First-principles data

According to r²SCAN, La4RuCu (space group C2/c) has a resistivity–mean free path product along the worst axis of 40.8 ×10⁻¹⁶ Ω m².

At the r²SCAN level, Al1 Cu2 Si1 Y1 (space group I4mm) shows a resistivity–mean free path product along the worst axis of 14.3 ×10⁻¹⁶ Ω m².

At the r²SCAN level, Au1 Cu1 Zn4 (space group C2/m) shows a resistivity–mean free path product along the worst axis of 9.92 ×10⁻¹⁶ Ω m².

At the r²SCAN level, Ca1 Ga1 Mg14 (space group Amm2) shows a resistivity–mean free path product along the worst axis of 18.7 ×10⁻¹⁶ Ω m².

At the r²SCAN level, Ca2CuHfSe5 (space group Cmc21) shows a resistivity–mean free path product along the worst axis of 468 ×10⁻¹⁶ Ω m².

At the r²SCAN level, La1 Pb1 Pd1 (space group P-62m) shows a resistivity–mean free path product along the worst axis of 60.6 ×10⁻¹⁶ Ω m².

At the r²SCAN level, Ca1 Ge2 Rh2 (space group I4/mmm) shows a resistivity–mean free path product along the worst axis of 21.5 ×10⁻¹⁶ Ω m².

At the r²SCAN level, RhTi5S10 (space group P-1) shows a resistivity–mean free path product along the worst axis of 50.4 ×10⁻¹⁶ Ω m².

At the r²SCAN+U level, O11 Sr4 Ti4 (space group Amm2) shows a resistivity–mean free path product along the worst axis of 56.8 ×10⁻¹⁶ Ω m² and a spin polarization of the current of 100 %.

According to r²SCAN, Ti2CrMn5B2 (space group P4/mbm) has a resistivity–mean free path product along the worst axis of 40.7 ×10⁻¹⁶ Ω m² and a spin polarization of the current of 23 %.

At the r²SCAN level, Hf1 S1 Ti2 (space group Cmcm) shows a resistivity–mean free path product along the worst axis of 22.7 ×10⁻¹⁶ Ω m².

At the r²SCAN level, Ca1 Co1 Sn3 (space group I4mm) shows a resistivity–mean free path product along the worst axis of 23.3 ×10⁻¹⁶ Ω m².

According to r²SCAN, Pt2 Ti2 Y1 (space group I4/mmm) has a resistivity–mean free path product along the worst axis of 14.0 ×10⁻¹⁶ Ω m².

At the r²SCAN level, BaPt2Si2 (space group C2/c) shows a resistivity–mean free path product along the worst axis of 41.1 ×10⁻¹⁶ Ω m².

According to r²SCAN, Ag1 Au3 Mg4 (space group R-3m) has a resistivity–mean free path product along the worst axis of 11.3 ×10⁻¹⁶ Ω m².

According to r²SCAN, Fe5CoIr6 (space group C2/m) has a resistivity–mean free path product along the worst axis of 13.2 ×10⁻¹⁶ Ω m² and a spin polarization of the current of -21 %.

At the r²SCAN level, Ir1 Rh3 Ti4 (space group P4/mmm) shows a resistivity–mean free path product along the worst axis of 8.89 ×10⁻¹⁶ Ω m².

At the r²SCAN level, Nb12Ga3Sn (space group Pmmm) shows a resistivity–mean free path product along the worst axis of 13.1 ×10⁻¹⁶ Ω m².

According to r²SCAN, Mg1 Pd1 Sn2 Sr1 (space group I-4m2) has a resistivity–mean free path product along the worst axis of 19.4 ×10⁻¹⁶ Ω m².

At the r²SCAN level, Sc5TiIn2 (space group Amm2) shows a resistivity–mean free path product along the worst axis of 44.7 ×10⁻¹⁶ Ω m² and a spin polarization of the current of -15 %.

At the r²SCAN level, Co3GaGe2 (space group P6/mmm) shows a resistivity–mean free path product along the worst axis of 39.8 ×10⁻¹⁶ Ω m².

According to r²SCAN, Ga9 Y1 Zr2 (space group P4/mmm) has a resistivity–mean free path product along the worst axis of 13.5 ×10⁻¹⁶ Ω m².

According to r²SCAN, Hg (quicksilver) (space group P6/mmm) has a resistivity–mean free path product along the worst axis of 41.2 ×10⁻¹⁶ Ω m².

At the r²SCAN level, Ag2 Al8 Cu3 (space group Cmmm) shows a resistivity–mean free path product along the worst axis of 16.6 ×10⁻¹⁶ Ω m².

According to r²SCAN, Al15 La2 Mg2 (space group R-3m) has a resistivity–mean free path product along the worst axis of 16.7 ×10⁻¹⁶ Ω m².

At the r²SCAN level, MgNi3Si2 (space group P6/mmm) shows a resistivity–mean free path product along the worst axis of 17.6 ×10⁻¹⁶ Ω m² and a spin polarization of the current of 0.0 %.

According to r²SCAN, C2 N1 U4 (space group R-3m) has a resistivity–mean free path product along the worst axis of 21.0 ×10⁻¹⁶ Ω m².

At the r²SCAN level, Mo3 V2 W1 (space group Cmmm) shows a resistivity–mean free path product along the worst axis of 10.0 ×10⁻¹⁶ Ω m².

According to r²SCAN, Cu1 Pd6 Y1 (space group P4/mmm) has a resistivity–mean free path product along the worst axis of 13.6 ×10⁻¹⁶ Ω m².

At the r²SCAN level, Ir2 Si2 Sm3 (space group Cmcm) shows a resistivity–mean free path product along the worst axis of 54.4 ×10⁻¹⁶ Ω m².

At the r²SCAN level, Ca2Au3Si (space group Pmm2) shows a resistivity–mean free path product along the worst axis of 17.5 ×10⁻¹⁶ Ω m².

According to r²SCAN+rVV10, Sn1 Te5 (space group C2/m) has a resistivity–mean free path product along the worst axis of 92.5 ×10⁻¹⁶ Ω m².